With r²SCAN on r²SCAN+rVV10 geometries, we obtain for a surface O atom (bonded to H, and to C of the adsorbate; accepting an H bond from O, donating an H bond to O; 1.0 Å above the adsorbate-free surface's top heavy atom) beside reacted HCHO (turned into CH3O2 (with OH from the slab, on Si)) on α-cristobalite SiO2(101) with 4.9 single silanols per nm² (coverage 0.61 per nm²) (remark: other products may be lower) a ground-state partial charge on O from Bader analysis of -1.22 e and a Bader charge on O in the core-hole state, including the charge of the hole of -0.74 e.
With LAK on r²SCAN geometries, we obtain for an In atom (bonded to 5 O; 2.65 Å from the defect) at interstitial H (charge +1; as a hydroxyl; nearest metals Zn at 2.3 Å, Zn at 2.4 Å, Zn at 2.5 Å, Zn at 2.6 Å and In at 2.7 Å) in amorphous 1:1:4 indium-gallium-zinc oxide (remark: such values missed their lab check, which had only other elements; a learned potential made the glass) a C_Q(¹¹⁵In) of 301 MHz.
With B3LYP-D4/C-PCM, we obtain for the fifth transition state in the aqueous cleavage of the Si-N bond of Si(NH2)F2-N(SiH3)2 (a cluster model of silicon nitride) by HF with H3O⁺ (3 further explicit waters, etchant at 1 mol/L, its parts already together, associative path; at this point: Si-N breaks) a Si-N bond distance (bond to the leaving group) of 2.736 Å and an imaginary-mode frequency ν_i (magnitude) of 81 cm-1.
Calculations on bond scission in SiBrI* yielding SiI* + Br* on Si-terminated TiSi(210) (axes chosen so that b < c < a) with rev-vdW-DF2 (remark: this method missed its lab check) yield an activation energy from the adsorbed reactant of 0.14 eV.